Q: What does r²SCAN give for Cr4IrMo (space group No. 216)?
A: The Mo 4d partial density of states at the Fermi level per eV per Mo atom is 1.19, the Cr 3d partial density of states at the Fermi level per eV per Cr atom is 0.87 and the Ir 5d partial density of states at the Fermi level per eV per Ir atom is 0.59.

Task: estimate the r²SCAN result for AuZn2 (space group Cmcm).
Answer: Au 5d PDOS per atom integrated over occupied states 9.8, gold 5d band centre (filled states only, Fermi level at zero) -5.21 eV, Zn 3d PDOS per atom integrated over occupied states 10 and zinc 3d band centre (filled states only, Fermi level at zero) -7.83 eV

Q: What does r²SCAN give for SrPtV2O8 (space group P-3m1)?
A: The electron effective mass in the ab plane is 1.9 m₀.

Q: What does r2SCAN+rVV10 shifted to the HSE06 gap give for BiBr6CaK (space group No. 163)?
A: The E_onset (direct absorption, α = 1/μm) is 4.67 eV, the computed absorption threshold measured from the band-gap energy is 0.05 eV, the E_onset (direct absorption, α = 10/μm) is 4.67 eV, the absorption coefficient at 589 nm from direct transitions is 0.00 per μm and the ideal solar cell efficiency for a 0.5 μm thick absorber with direct absorption only is 0.0 %.